Simulation summary

Within GGA-PBEsol, ilmenite-type MgSnO3(0001) surface (R-3) (film 9.4 angstroms in thickness) is found to have a conduction band minimum below the vacuum level of 3.1 eV.

orthorhombic Cd2Zn3Se4Te(100) surface (Imm2) (film 6.3 angstroms in thickness) was studied in GGA-PBE, where its conduction band minimum below the vacuum level equals 4.0 eV.

As measured, TiO2 (rutile, P42/mnm) has an electron affinity of 3.9 eV (approximate). Within GGA-PBEsol, a (100) slab of rutile (TiO2) (film 13.9 angstroms in thickness) is found to have a conduction band minimum below the vacuum level of 5.4 eV.

A two-dimensional crystal of W4S3O5 was studied in GGA-PBE (remark: doubtful), where its conduction band minimum below the vacuum level equals 3.8 eV.

wurtzite AlP(10-10) surface (P6_3mc) (film 13.4 angstroms in thickness) was studied in PBE0@PBE, where its conduction band minimum below the vacuum level equals 3.4 eV.

A two-dimensional crystal of hexagonal InGaSe2 (P6_3mc) (number of layers: 2) was studied in HSE06@PBE (remark: doubtful), where its conduction band minimum below the vacuum level equals 4.4 eV.

Within GGA-PBE, rock salt RbF(001) surface (film 17.2 angstroms in thickness) is found to have a conduction band minimum below the vacuum level of 0.8 eV.

Within GGA-PBEsol, the (001) surface of zabuyelite (Li2CO3) (C2/c) (11.5 Å film) is found to have a conduction band minimum below the vacuum level of 1.1 eV.

α-Li3N(11-20) surface (film 12.6 angstroms in thickness) was studied in GGA-PBEsol, where its conduction band minimum below the vacuum level equals 2.9 eV.

A two-dimensional crystal of monoclinic WMoSe4 (C2/m) (number of layers: 2) was studied in rev-vdW-DF2, where its conduction band minimum below the vacuum level equals 4.1 eV.

Within GGA-PBE, trigonal Sn2PbS3(10-10) surface (P-3m1) (film 3.6 angstroms in thickness) is found to have a conduction band minimum below the vacuum level of 4.0 eV.

Within HSE06@PBE, a two-dimensional crystal of monoclinic SnSSe (P2_1/m) (number of layers: 3) is found to have a conduction band minimum below the vacuum level of 5.1 eV.